First-principles data

Au4MnGa in Cmmm by PBEsol+DMFT → largest local d moment surviving at long times in the paramagnet 3.830 μ_B, max. d-shell μ_inst 3.923 μ_B
ζ′-Au5Sn, under biaxial strain of -3% in the (11-20) plane by DFT (PBEsol) (remark: doubtful) → strain energy per atom 13.56 meV per atom
TiGeSi2O8 in Pm by DFT-LDA (remark: doubtful: it includes the strain energy of another functional's geometry) → heat of formation -2.9 eV per atom
Ba2Bi2O5 in P21/c, at 1.5 GPa by r2SCANh → calculated E_g 2.8 eV
Sc4PtAg3 in P4/mmm by MS-B86bl → electronic DOS in a window of about ±0.2 eV centered on the Fermi energy 0.678 states/eV per atom
GaAlSTeSe in P1, P1 site ordering, fraction of unlike pairs = 43% by HSE06 hybrid DFT → crystallographic density D_x 4.135 g/cm³, mean nearest-neighbour (NN) spacing 2.337 angstrom, cell length a 6.916 angstrom, b 8.030 angstrom, c 10.52 angstrom
CdZn3O4 in P-4m2 by r2SCAN meta-GGA → reflectivity at 589 nm 13.35 %, n(589 nm) 2.005, extinction coefficient at 589 nm 0.476, n(193 nm) 1.907, extinction coefficient at 193 nm 0.491
Ag2HgSnS2Se2 in P1 by r2SCAN meta-GGA → cell length a 5.874 angstrom, b 5.905 angstrom, c 7.346 angstrom, crystallographic density D_x 5.971 g/cm³, mean nearest-neighbour (NN) spacing 2.508 angstrom
Ta4RhAl in I422 by MACE-MPA-0 (machine-learned potential) → cell volume per atom 17 A^3/atom
CuNb2Sb3 in P-4m2 by optB88-vdW → incompressibility 116 GPa
ZrCo2Ga in Fm-3m, on the lattice of ZrPd2Ga by DFT-LDA → magnetization M 0.2 Bohr magnetons per atom
C4H8I4Sn in P-421c, at 4.5 GPa by rVV10 → minimum optical phonon frequency ω_min at the Γ point (imaginary modes negative) -32.46 cm^-1
ScInO3 in P2/m by HSE06 hybrid DFT → electron effective mass 0.55 m₀
Rb2SbSeCl5 in I4mm, [110]–[001] shear strain: +3.38% by DFT-LDA → strain energy per atom 0.413 meV per atom, shearing stress 0.364 GPa
Ni2Pd2Sn3 in Amm2, on the lattice of Ni2Cu2Sn3 by vdW-DF2 → electronic DOS in a window of about ±0.2 eV centered on the Fermi energy 0.605 states/eV per atom
AlSBr in C2/m by rev-vdW-DF2 → calculated smallest direct gap 3.126 eV
SrCu2GeSe4 in P3221 by MS0 (remark: doubtful: the cell isn't fully relaxed) → calculated E_g 0.7 eV
W4NiGaS8 in F-43m by r2SCAN meta-GGA → cell volume per atom 17 A^3/atom
SbTeSe3 in P21/m, at 6 GPa by WC → calculated E_g 0.0 eV
In3GaAs2Sb2 in Pm by DFT (PBEsol) → cell volume per atom 30 A^3/atom
BaNdMn2O5 in P4/mmm by DFT (PBEsol) → magnetization M 1.2 Bohr magnetons per atom
Mo2Pt3 in P3m1, at 12 GPa by DFT (PBEsol) → electronic DOS in a window of about ±0.2 eV centered on the Fermi energy 0.823 states/eV per atom
C4H12Si in Pnma, at 2 GPa by rVV10 → cell volume per atom 8 A^3/atom
CuCr2SnO6 in R3 by SevenNet-0 (machine-learned potential) → incompressibility 130 GPa